| Compound | Case | Method | Remark | Result |
|---|---|---|---|---|
| amorphous InGaZnO4 of low density (5.53 g/cm³) | O atom (neighbours Ga at 1.83 Å (which has 4 O), Ga at 1.89 Å (4 O), In at 2.20 Å (6 O)), defect-free, quenched sample 5, 1 eV broadening, energy scale calibrated to ZnO's measured peak | r2SCAN with half a core hole | such values missed their lab check; a learned potential made the glass | onset of the O K-edge absorption (where the cross-section reaches 0.25 Mb) 532.84 eV; centroid of the O K-edge absorption (over 528 to 548 eV) 538.85 eV; peak energy of the O K-edge absorption (1st of 3 peaks) 537.8 eV; peak energy of the O K-edge absorption (2nd of 3 peaks) 540.4 eV; peak energy of the O K-edge absorption (3rd of 3 peaks) 545.4 eV |
| am-In2O3 | O atom (neighbours In at 2.14 Å (which has 5 O), In at 2.15 Å (6 O), In at 2.21 Å (5 O), In at 2.38 Å (6 O); 2.42 Å from the defect) at an O vacancy (charge 0; the missing O was bonded to 4 In; nearest metals In at 2.0 Å, In at 2.2 Å, In at 2.5 Å, In at 2.5 Å and In at 3.4 Å), 1 eV broadening, energy scale calibrated to ZnO's measured peak | LAK with a full core hole on r2SCAN geometries | such values missed their lab check; a learned potential made the glass; it may ionize in a larger cell | onset of the O K-edge absorption (where the cross-section reaches 0.25 Mb) 530.62 eV; centroid of the O K-edge absorption (over 528 to 548 eV) 538.20 eV; peak energy of the O K-edge absorption (1st of 3 peaks) 533.5 eV; peak energy of the O K-edge absorption (2nd of 3 peaks) 535.5 eV; peak energy of the O K-edge absorption (3rd of 3 peaks) 539.3 eV |
| amorphous In-Ga-Zn-O (In:Ga:Zn = 5:1:3) | O atom (of a hydroxyl; neighbours Zn at 2.20 Å (which has 5 O), In at 2.25 Å (6 O), In at 2.32 Å (5 O), In at 2.46 Å (6 O); H at 0.975 Å; 0.98 Å from the defect) at interstitial H (charge +1; as a hydroxyl; nearest metals Zn at 2.6 Å, In at 2.6 Å, In at 2.7 Å, In at 2.7 Å and In at 2.8 Å), 1 eV broadening, energy scale calibrated to ZnO's measured peak | LAK with a full core hole on r2SCAN geometries | such values missed their lab check; a learned potential made the glass | onset of the O K-edge absorption (where the cross-section reaches 0.25 Mb) 533.50 eV; centroid of the O K-edge absorption (over 528 to 548 eV) 539.30 eV; peak energy of the O K-edge absorption (1st of 2 peaks) 536.3 eV; peak energy of the O K-edge absorption (2nd of 2 peaks) 539.3 eV |
| amorphous In-Ga-Zn-O (In:Ga:Zn = 1:1:2) | O atom (neighbours Zn at 1.98 Å (which has 4 O), Zn at 1.99 Å (4 O), In at 2.18 Å (6 O), In at 2.18 Å (6 O)), defect-free, quenched sample 8, 1 eV broadening, energy scale calibrated to ZnO's measured peak | r2SCAN with half a core hole | such values missed their lab check; a learned potential made the glass | onset of the O K-edge absorption (where the cross-section reaches 0.25 Mb) 531.88 eV; centroid of the O K-edge absorption (over 528 to 548 eV) 538.81 eV; peak energy of the O K-edge absorption (1st of 3 peaks) 533.4 eV; peak energy of the O K-edge absorption (2nd of 3 peaks) 537.7 eV; peak energy of the O K-edge absorption (3rd of 3 peaks) 539.6 eV |
| amorphous In-Ga-Zn-O (In:Ga:Zn = 3:2:1) | O atom (of a hydroxyl; neighbours In at 2.20 Å (which has 6 O), In at 2.21 Å (5 O); H at 1.002 Å; 1.0 Å from the defect) at interstitial H (charge +1; as a hydroxyl; nearest metals In at 2.4 Å, In at 2.6 Å, Ga at 3.0 Å, In at 3.1 Å and In at 3.3 Å), 1 eV broadening, energy scale calibrated to ZnO's measured peak | LAK with a full core hole on r2SCAN geometries | such values missed their lab check; a learned potential made the glass | onset of the O K-edge absorption (where the cross-section reaches 0.25 Mb) 532.50 eV; centroid of the O K-edge absorption (over 528 to 548 eV) 539.25 eV; peak energy of the O K-edge absorption (1st of 3 peaks) 533.8 eV; peak energy of the O K-edge absorption (2nd of 3 peaks) 537.3 eV; peak energy of the O K-edge absorption (3rd of 3 peaks) 539.6 eV |
| amorphous In-Ga-Zn-O (In:Ga:Zn = 2:1:3) | mean spectrum of 8 random O atoms, defect-free, quenched sample 2, 1 eV broadening, energy scale calibrated to ZnO's measured peak | r2SCAN with a full core hole | such values missed their lab check; a learned potential made the glass | onset of the O K-edge absorption (where the cross-section reaches 0.25 Mb) 531.97 eV; centroid of the O K-edge absorption (over 528 to 548 eV) 538.42 eV; peak energy of the O K-edge absorption (the only peak) 534.8 eV |
| a-In-Ga-O (cation ratio In:Ga = 1:2) | O atom (neighbours Ga at 1.88 Å (which has 4 O), Ga at 1.94 Å (4 O), In at 2.23 Å (6 O), In at 2.31 Å (6 O)), defect-free, quenched sample 3, 1 eV broadening, energy scale calibrated to ZnO's measured peak | r2SCAN with a full core hole | such values missed their lab check; a learned potential made the glass | onset of the O K-edge absorption (where the cross-section reaches 0.25 Mb) 533.04 eV; centroid of the O K-edge absorption (over 528 to 548 eV) 538.47 eV; peak energy of the O K-edge absorption (1st of 2 peaks) 534.5 eV; peak energy of the O K-edge absorption (2nd of 2 peaks) 537.4 eV |
| amorphous In-Ga-Zn-O (In:Ga:Zn = 2:3:1) | O atom (neighbours Ga at 1.88 Å (which has 4 O), Ga at 1.93 Å (5 O), Zn at 2.17 Å (5 O), In at 2.29 Å (6 O)), defect-free, quenched sample 5, 1 eV broadening, energy scale calibrated to ZnO's measured peak | LAK with a full core hole on r2SCAN geometries | such values missed their lab check; a learned potential made the glass | onset of the O K-edge absorption (where the cross-section reaches 0.25 Mb) 532.32 eV; centroid of the O K-edge absorption (over 528 to 548 eV) 538.89 eV; peak energy of the O K-edge absorption (1st of 3 peaks) 535.0 eV; peak energy of the O K-edge absorption (2nd of 3 peaks) 538.2 eV; peak energy of the O K-edge absorption (3rd of 3 peaks) 545.2 eV |
| amorphous In-Ga-Zn-O (In:Ga:Zn = 1:4:1) | O atom (neighbours Ga at 1.93 Å (which has 5 O), In at 2.11 Å (6 O), In at 2.27 Å (6 O)), defect-free, quenched sample 2, 1 eV broadening, energy scale calibrated to ZnO's measured peak | r2SCAN with half a core hole | such values missed their lab check; a learned potential made the glass | onset of the O K-edge absorption (where the cross-section reaches 0.25 Mb) 531.14 eV; centroid of the O K-edge absorption (over 528 to 548 eV) 538.68 eV; peak energy of the O K-edge absorption (1st of 4 peaks) 534.0 eV; peak energy of the O K-edge absorption (2nd of 4 peaks) 538.6 eV; peak energy of the O K-edge absorption (3rd of 4 peaks) 542.7 eV; peak energy of the O K-edge absorption (4th of 4 peaks) 544.8 eV |
| a-In-Zn-O (cation ratio In:Zn = 1:5) | O atom (neighbours Zn at 1.99 Å (which has 5 O), Zn at 2.00 Å (4 O), Zn at 2.01 Å (4 O), Zn at 2.03 Å (4 O)), defect-free, quenched sample 3, 1 eV broadening, energy scale calibrated to ZnO's measured peak | LAK with a full core hole on r2SCAN geometries | such values missed their lab check; a learned potential made the glass | onset of the O K-edge absorption (where the cross-section reaches 0.25 Mb) 532.01 eV; centroid of the O K-edge absorption (over 528 to 548 eV) 538.31 eV; peak energy of the O K-edge absorption (1st of 3 peaks) 536.2 eV; peak energy of the O K-edge absorption (2nd of 3 peaks) 542.8 eV; peak energy of the O K-edge absorption (3rd of 3 peaks) 544.8 eV |
| amorphous Ga-Zn oxide (Ga:Zn = 1:5) | O atom (neighbours Ga at 1.89 Å (which has 4 O), Zn at 2.00 Å (4 O), Zn at 2.03 Å (4 O), Zn at 2.11 Å (5 O)), defect-free, quenched sample 3, 1 eV broadening, energy scale calibrated to ZnO's measured peak | r2SCAN with half a core hole | such values missed their lab check; a learned potential made the glass | onset of the O K-edge absorption (where the cross-section reaches 0.25 Mb) 532.44 eV; centroid of the O K-edge absorption (over 528 to 548 eV) 538.87 eV; peak energy of the O K-edge absorption (1st of 2 peaks) 535.0 eV; peak energy of the O K-edge absorption (2nd of 2 peaks) 540.3 eV |
| a-In-Zn-O (cation ratio In:Zn = 2:1) | O atom (neighbours In at 2.11 Å (which has 5 O), In at 2.17 Å (6 O), In at 2.26 Å (5 O), Zn at 2.27 Å (5 O)), defect-free, quenched sample 5, 1 eV broadening, energy scale calibrated to ZnO's measured peak | LAK with a full core hole on r2SCAN geometries | such values missed their lab check; a learned potential made the glass | onset of the O K-edge absorption (where the cross-section reaches 0.25 Mb) 531.12 eV; centroid of the O K-edge absorption (over 528 to 548 eV) 537.97 eV; peak energy of the O K-edge absorption (1st of 2 peaks) 532.6 eV; peak energy of the O K-edge absorption (2nd of 2 peaks) 538.6 eV |